DD-RSH-CAM run on wurtzite BeO [P6₃mc], point defect Er_{Be} (remark: the host's gap may be too wide; the carriers may be the host's own; this method missed its lab check; 4f levels left out) finished: transition level ε(+1/0) measured from the VBM = 9.30 eV, transition level ε(+1/0) measured down from the CBM = 2.36 eV
r²SCAN run on c-In₂O₃, Ga_{In}–Ga_{In} pair, in its lowest form at each charge (remark: the pair may not be bound; one charge would lose its carrier to a band; not checked against measurements) finished: transition level ε(+1/0) measured from the VBM = -0.06 eV, pressure derivative of the (+1/0) level position above the valence-band maximum = -13 meV/GPa, pressure coefficient of the depth of the (+1/0) charge transition level below the conduction band edge = 47 meV/GPa
DD-RSH-CAM run on CN₄Si₂ [Aea2], point defect Ru_{C} (remark: less sure for a partly filled d or f shell; the carriers may be the host's own; a charge may not be stable) finished: transition level ε(+2/+1) measured from the VBM = 0.60 eV, transition level ε(+2/+1) measured down from the CBM = 6.86 eV, transition level ε(-1/-2) measured from the VBM = 4.87 eV, transition level ε(-1/-2) measured down from the CBM = 2.59 eV, transition level ε(-2/-4) measured from the VBM = 6.51 eV, transition level ε(-2/-4) measured down from the CBM = 0.94 eV
r²SCAN+rVV10 on r²SCAN geometries run on interstitially incorporated Zn in amorphous ZrSiO₄, mean over cells' lowest sites (remark: not checked against measurements; a learned potential made the glass) finished: transition level ε(+2/0) measured from the VBM = 3.25 eV